Computed values

* GaN(0001) with three Cl for every four top Ga atoms, reaction Ga* + Cl* + HI(g) → GaI* + HCl(g) at a top Ga atom (originally bonded to 3 N and 2 Cl), cell area 1.05 nm²: rev-vdW-DF2//r2SCAN+rVV10 (remark: not checked against measurements; the polar slab has an unscreened field) ligand uptake energy (negative = exothermic) -0.21 eV
* CuAu-I ordered InGaAs2 (space group P-4m2), vacancy of In next to interstitial H, In and Ga in alternate (001) planes (the real alloy is mostly random), charge -2, Cs symmetry, local vibrational mode: the 2nd highest of 3, a bend or wag of H across its bond to As: DFT-r2SCAN mode kinetic energy fraction on the defect H 0.97, vibration angle of the defect's H atom with respect to the c-axis 90 deg
* α-cristobalite SiO2(101) with 4.9 single silanols per nm², band of the C-C stretch of CH2 bonded to C and N (2 modes per cell) at the reacting site after the step O-H* + SiMe3(NC4H8) → O-SiMe2(NC4H8)* + CH4, 1.6 nm² cell: r2SCAN+rVV10 (remark: such values missed their lab check in r2SCAN+rVV10; the product may have lower forms) harmonic vibrational frequency of the band's lowest mode 962 cm-1, ω<sub>harm</sub> (highest mode of the band) 985 cm-1
* 1.4×10²¹ cm⁻³ Be-doped GaAlAs<sub>2</sub> (P-4m2 host, Al-site dopant fraction 12.5%), ordered alloy, neutral dopants in a periodic supercell, undoped r2SCAN lattice parameters, without SOC: HSE06 on r2SCAN geometries (remark: this method missed its lab check) calculated E<sub>g</sub>(doped) − E<sub>g</sub>(undoped), taken between host-like band edges -0.096 eV
* H-free a-SiO_xC_y with 9 at.% C (cell composition Si<sub>42</sub>C<sub>10</sub>O<sub>64</sub>), reaction Si-C + HBr → Si-Br + H-C of one molecule with one Si-C bond, at one 1.89 Å bond picked as typical, with the attacked Si bonded to 2 O and 2 C, and the leaving C to 4 Si at angles of 82°, 112° and 120° to the bond, with the molecule beside it, before it reacts: r2SCAN+rVV10 (remark: the glass is a bond-switching model) interatomic distance from the attacked Si center to the leaving-group C 1.89 Å, distance between the attacked Si and the Br of the molecule 5.99 Å, interatomic distance between the reacting molecule's Br and the migrating H 1.43 Å, distance between the leaving-group carbon and the transferring hydrogen 4.75 Å
* C diffusion in bulk fcc Cu: DFT-r2SCAN (remark: this method missed its lab check) relative stability of substitutional C (energy above the lowest-energy C state there) 1.00 eV, interstitial C energy relative to the most stable C site there 0.00 eV
* gaseous CoCp(vtms), name: (cyclopentadienyl)(vinyltrimethylsilane)cobalt: r2SCAN-D4//ωB97X-D3(BJ) (remark: not checked against measurements; a ground state's spin is unsure) IE_ad 6.66 eV
* hydroxylated cubic bixbyite Y<sub>2</sub>O<sub>3</sub>(111) (3.1 bridging OH/nm²), F atom (in C2F3O2; bonded to C, and to Y of the surface) of the adsorbed product of the step OH* + CF3COOH → O2CCF3* + H2O, at a coverage of 0.52/nm²: HSE06 ΔSCF on r2SCAN+rVV10 geometries (remark: its lab check passed, but had no case like this; the product may have lower forms) BE(F 1s) relative to E<sub>vac</sub> of the surface prior to adsorption (single-line experimental calibration) 693.05 eV
* HfZrO4 (space group Pc), F on O's site next to Sc on Hf's site, polar orthorhombic phase, Hf and Zr in alternate (001) planes, charge +1, spin 1/2, on the O site with 2 Hf and 1 Zr at a mean 2.11 Å, about C1 symmetry, nucleus: O with 2 Zr at 2.06 to 2.15 Å and 1 Hf at 2.13 Å, 2.68 Å from the atom with the most spin: DFT-HSE06 (remark: a lower, rearranged state exists) l = 1 component of the spin population in the atom's PAW sphere 0.033 electrons
* solid phase of Os<sub>3</sub>(CO)<sub>10</sub>H<sub>2</sub>, molecular crystal, space group P-1, Z = 2 in the primitive cell: r2SCAN-D4//rev-vdW-DF2 (remark: the same calculation in rev-vdW-DF2 missed its lab check on differences between like compounds) sublimation energy excluding zero-point and thermal contributions 107.1 kJ/mol, solid-to-gas enthalpy change at 298 K 102.1 kJ/mol, dispersion component (D4) of the static energy of sublimation 71.4 kJ/mol
* surface-fluorinated monoclinic ZrO<sub>2</sub>(-111) (F areal density 18.0 nm⁻²), recoil ejection of F from the surface, F recoil perpendicular to and away from the surface, outermost site, 1 F–Zr surface bond, cell area 1.33 nm², 0 K: DFT-r2SCAN (remark: not checked against measurements) unrelaxed removal energy of neutral F (all atoms fixed) 6.61 eV
* reaction Ru(cymene)(tmm)* → Ru(cymene)* + tmm* on Ru(0001) precovered with 7.5 O per nm², 1.59 nm² cell, cymene: p-cymene, tmm: trimethylenemethane: r2SCAN+rVV10//rev-vdW-DF2 (remark: the same calculation in rev-vdW-DF2 missed its lab check on clean surfaces' barriers; any barrier to entering the layer is left out; only an estimate, as no saddle converged) transition-state level on the energy profile, with the gas-phase reactant as zero -1.68 eV
* CoAl (space group Pm-3m), under a constant hydrostatic tension of 2 GPa, in shear on (110) along [001], other stresses relaxed, stress and strain counted from the hydrostatic state: DFT-r2SCAN (remark: run without spin, though a magnetic state lies lower at the highest stress) ΔH<sub>strain</sub> at 1.4% shear strain 1.1 meV atom⁻¹, ΔH<sub>strain</sub> at 3.5% shear strain 6.9 meV atom⁻¹, ΔH<sub>strain</sub> at 7% shear strain 27.2 meV atom⁻¹, ΔH<sub>strain</sub> at 10.5% shear strain 59.5 meV atom⁻¹, ΔH<sub>strain</sub> at 14% shear strain 102.2 meV atom⁻¹, ΔH<sub>strain</sub> at 17.5% shear strain 153.0 meV atom⁻¹
* amorphous In-Ga-Zn oxide (In:Ga:Zn = 3:2:1), O atom (bonded to 3 In at 2.08 to 2.10 Å), defect-free, quenched sample 5: r2SCAN with semicore states (remark: such values missed their lab check; a learned potential made the glass) C_Q (e²qQ/h) of ¹⁷O 4.70 MHz
* Mo((CH<sub>3</sub>)<sub>3</sub>CN)2Cl<sub>2</sub>* → Mo((CH<sub>3</sub>)<sub>3</sub>CN)2Cl* + Cl* over Mo(110) at 11.4 preadsorbed Si per nm², A = 1.75 nm²: RPBE//rev-vdW-DF2 (remark: the surface itself rearranges; an adsorbed state may be short-lived; the reactant is unbound in this method, so this means little) activation energy from the adsorbed reactant 0.23 eV
* amorphous mixed oxide of indium, gallium and zinc in the atomic proportions 3:1:2, Ga atom (neighbours O at 1.82, 1.84, 1.85 and 1.88 Å; nearest metal Zn at 2.98 Å; 4.24 Å from the defect) at an O vacancy with one H 2.7 Å away (charge 0; as H on metal; the missing O was bonded to 1 In, 1 Ga and 2 Zn; the metals nearest to the vacant site are Ga at 1.7 Å, In at 2.0 Å, Zn at 2.8 Å, Zn at 3.0 Å and Zn at 3.0 Å): LAK on r2SCAN geometries (remark: not checked against measurements; a learned potential made the glass; it may ionize in a larger cell; the isotropic part lacks core polarization; this form is never the stable one in HSE06) a<sub>iso</sub> for ⁶⁹Ga 39.2 MHz, smallest-magnitude principal value of the ⁶⁹Ga hyperfine tensor 37.3 MHz, ⁶⁹Ga hyperfine coupling A<sub>yy</sub> (intermediate-magnitude principal value) 37.9 MHz, principal value of A(⁶⁹Ga) with the largest magnitude 42.5 MHz
* zinc-blende GaSb (space group F-43m), Br on Sb's site: r2SCAN+rVV10 with HSE06 band edges (remark: an unsure finite-size correction; spin-orbit coupling matters here, and is left out) trap level E<sub>t</sub> − E<sub>v</sub> (2+/+) 0.47 eV, trap depth E<sub>c</sub> − E<sub>t</sub> (2+/+) 0.41 eV
* ordered AlSb<sub>0.5</sub>As<sub>0.5</sub> (space group #115), chromium on the aluminum site (Cr<sub>Al</sub>), ordered compound, μ<sub>i</sub> set to the pure elements: r2SCAN+rVV10 with HSE06 band edges (remark: not checked against measurements) defect formation energy E^f for a mid-gap Fermi level 1.56 eV, stable charge state q at midgap E<sub>F</sub> 0.00 e
* amorphous ternary oxide containing indium and zinc in a mole ratio of 1 to 2, O atom (of a hydroxyl; neighbours Zn at 1.99 Å (which has 4 O), Zn at 2.03 Å (4 O), Zn at 2.12 Å (6 O); H at 0.986 Å; 0.99 Å from the defect) at interstitial H (charge +1; as a hydroxyl; nearest metals Zn at 2.3 Å, Zn at 2.4 Å, In at 2.5 Å, Zn at 2.5 Å and Zn at 2.6 Å): r2SCAN with a full core hole (remark: such values missed their lab check; a learned potential made the glass) chemical shift of the O K absorption edge onset vs. the same atom with the defect absent 1.85 eV, defect-induced shift of the same atom's O K-edge absorption centroid 1.09 eV
* clean Ni(111) single-crystal surface, ordered monolayer of the thiol C12H26S (R-SH → RS* + ½ H2, R = dodecyl): r2SCAN+rVV10 on rev-vdW-DF2 geometries (remark: not checked against measurements; a small difference, which magnifies errors; at one density or more, not fully relaxed) differential reaction energy per molecule from 4.81 to 5.50 molecules/nm² (negative = favorable) -3.2 eV
* the gas-phase ligand exchange WH(O)F3 + SiH4 → WH2(O)F2 + SiH3F: CCSD(T)//ωB97X-D3(BJ) (ωB97X-V for some structures) (remark: not checked against measurements; part of the path wasn't followed, so the barrier may be higher; its basis overbinds saddles with such heavy atoms, so the barrier is probably too low) enthalpy of activation at 298 K (singlet pathway, from separated reactants) 65.8 kJ/mol
* SiHCl<sub>3</sub>/C54-TiSi<sub>2</sub>(111) (Si termination, Cl precoverage 10.3 nm⁻²), A = 1.36 nm²: RPBE//rev-vdW-DF2 (remark: the same calculation in rev-vdW-DF2 missed its lab check on clean surfaces; the surface itself rearranges; the layer rearranges into a lower form than its reference; the layer has a lower arrangement that the search missed; may include a further rebuilding of the surface) ΔE<sub>ads</sub> (negative for stable adsorption) 0.26 eV
* monoclinic HfO<sub>2</sub>(-111) hydroxylated with 2.3 nm⁻² terminal OH and 2.3 nm⁻² bridging OH, one impact of a neutral 25 eV Ar atom, incident along the normal, aimed at a point 0.1 Å from the highest Hf atom, on a line that passes 1.78 Å from O 0.7 Å below the top and 0.10 Å from Hf 1.7 Å below the top, slab at 0 K, depths below the host's highest atom, negative above it: r2SCAN molecular dynamics (remark: one trajectory, not a mean) instantaneous separation r between the projectile and its nearest neighbour at 1.2 fs 3.61 Å, instantaneous separation r between the projectile and its nearest neighbour at 7.1 fs 3.10 Å, instantaneous separation r between the projectile and its nearest neighbour at 13 fs 2.67 Å, instantaneous separation r between the projectile and its nearest neighbour at 18.9 fs 2.29 Å, instantaneous separation r between the projectile and its nearest neighbour at 26.2 fs 1.74 Å, instantaneous separation r between the projectile and its nearest neighbour at 30.2 fs 1.57 Å
* amorphous ternary oxide containing indium and gallium in a mole ratio of 1 to 5, O atom (bonded to 3 Ga; 3.12 Å from the defect) at an O vacancy holding one H (charge -1; as H on metal; the missing O was bonded to 1 In and 2 Ga; nearest metals Ga at 1.3 Å, Ga at 2.0 Å, In at 2.2 Å, Ga at 3.5 Å and Ga at 3.6 Å): DFT-r2SCAN (remark: such values missed their lab check; a learned potential made the glass; metals trap two of the electrons, and in HSE06 such forms are almost never as stable as charge +1) C_Q (e²qQ/h) of ¹⁷O 4.65 MHz, electric field gradient asymmetry parameter 0.69